Compound & Symmetry & System & Theory & Remark & Result \\
\hline
ZrSi2O6 & C2/c & (001) surface, 10.2 Å film & hybrid DFT (HSE06) & - & mean NN distance 1.668 Å; slab thickness between the outermost nuclei 9.640 Å; smallest interatomic separation 1.600 Å \\
ScHf$_3$Ir$_{12}$ & P4/mmm & $\mathrm{H_{i}}^{×}$, 32-atom supercell, referenced to the pure elements & vdW-DF-cx & doubtful: it includes the strain energy of another functional's geometry & defect formation enthalpy ΔH$_f$ -0.24 eV \\
Fe$_4$Pt$_3$Ni$_5$ & Amm2 & - & DFT-PBEsol & doubtful: it relaxed to a cell whose proportions differ from the given one's by over 8% & density of states within about 0.4 eV of the Fermi energy 1.011 states/eV per atom; spin polarisation near the Fermi level -44.67 %; largest atomic spin magnetic moment 2.890 μB \\
TiAgIn & P63/mmc & - & hybrid DFT (HSE06) & - & theoretical band gap E$_g$ 0.00 eV \\
YFe$_4$Ge$_2$ & P4$_2$/mnm & - & PBEsol+DMFT & - & largest persistent d-electron local moment in the paramagnet 0.813 μB; maximum instantaneous local moment of a d shell 1.950 μB; mass enhancement factor 2.130 \\
Ni$_5$Al$_2$Ge & C2/m & $\mathrm{As_{Ge}}$, 1/4 substitution & DFT (LDA) & - & density of states within about 0.4 eV of the Fermi energy 0.580 states/eV per atom \\
NaLi$_3$Au$_4$Br$_8$ & R$\bar{3}$m & - & hybrid DFT (HSE06) & doubtful: it includes the strain energy of another functional's geometry & excess enthalpy over a mechanical mixture of R$\bar{3}$m LiAuBr$_2$ and R$\bar{3}$m NaAuBr$_2$ 5.254 meV per atom \\
Hf$_2$WTiTe$_8$ & C2/m & - & hybrid DFT (HSE06) & - & density of states within about 0.4 eV of the Fermi energy 0.387 states/eV per atom \\
ordered Sn$_{0.375}$Ge$_{0.375}$Si$_{0.25}$ & Pm & $\mathrm{In_{Sn}}$ (next to 1 Ge, 1 Si and 2 Sn), 1/12 substitution & DFT (r2SCAN) & - & substitution energy 0.06 eV \\
Sc$_2$CS & P6$_3$/mmc & (11$\bar{2}$0) surface plane, t$_{film}$ = 5.1 Å & DFT (r2SCAN) & - & specific surface energy 1.94 J/m^2 \\
CdInPSe & R3m & (11-20) surface, 8.4 Å film & DFT-PBEsol & - & specific surface energy 0.50 J/m^2 \\
Mg$_2$Co$_3$Ga & P6$_3$/mmc & (10$\bar{1}$0) surface plane, t$_{film}$ = 12.6 Å & DFT (r2SCAN) & - & density of states within about 0.2 eV of the Fermi energy 0.511 states/eV per atom; spin polarisation near the Fermi level -15.44 %; largest atomic spin magnetic moment 1.732 μB \\